{"formula": "monoclinic ZrHfLaNaO₆", "sg": "#8", "xc": "r2SCAN", "energy relative to the composition-weighted average of NaLaZr₂O₆ and NaLaHf₂O₆ in their Imm2 forms [meV/atom]": 0.440}